Simulation summary

A vacancy of O next to interstitial H in α-quartz SiO2 (P3221) (charge 0, spin 1/2, about C1 symmetry, nucleus: O with 2 Si at 1.61 to 1.62 Å, 1.62 Å from the atom with the most spin) was studied in HSE06 (remark: this charge is never the stable one), where its ¹⁷O A-tensor eigenvalue of smallest magnitude equals -51.2 MHz, its ¹⁷O A-tensor eigenvalue of intermediate magnitude equals -52.7 MHz, its principal component of A(¹⁷O) with the largest absolute value equals -90.5 MHz and its core correction A<sub>1c</sub> to the ¹⁷O Fermi-contact hyperfine coupling equals 9.13 MHz.
The tungsten interstitial in monoclinic HfO<sub>2</sub> (P2<sub>1</sub>/c) (charge -1, spin 1/2, about C1 symmetry, nucleus: O with 1 W at 2.11 Å and 3 Hf at 2.11 to 2.17 Å, 2.11 Å from the atom with the most spin) was studied in HSE06, where its ¹⁷O A-tensor eigenvalue of smallest magnitude equals 1.63 MHz, its ¹⁷O A-tensor eigenvalue of intermediate magnitude equals 5.51 MHz, its principal component of A(¹⁷O) with the largest absolute value equals -15.4 MHz and its core correction A<sub>1c</sub> to the ¹⁷O Fermi-contact hyperfine coupling equals 3.22 MHz.